DFT results

InAl2N3 (P-3m1, #164), (10-10) surface plane, 7.9 Å slab; PET-OMat-S (machine-learned potential); surface energy per unit area: 2.63 J/m2
SnF2 (tin(II) fluoride) (P4_12_12, #92), (001) surface plane, 6.4 Å slab; PBE0@PBE; ionisation energy: 6.74 eV